| Crystal | Symmetry | Case | Method | Remark | a$_{iso}$(²⁷Al) [MHz] | b(²⁷Al) = (A$_∥$ − A$_{iso}$)/2 [MHz] |
|---|---|---|---|---|---|---|
| w-AlN | - | Ca$_{Al}$-Zn$_{Al}$ complex, charge 0, spin 1, about C1 symmetry, nucleus: Al with 4 N at 1.86 to 1.90 Å, 1.9 Å from the atom with the most spin, the higher in isotropic coupling's size of 2 such | r2SCAN on HSE06 geometries | the isotropic part lacks core polarization | -12.8 | 0.25 |
| alpha-Al$_2$O$_3$ | R-3c | Ga$_{Al}$-Ga$_{Al}$ complex, charge +1, spin 1/2, about C1 symmetry, nucleus: Al with 6 O at 1.84 to 1.96 Å, 1.91 Å from the atom with the most spin | PBEsol on HSE06 geometries | the isotropic part lacks core polarization | -11.5 | 0.57 |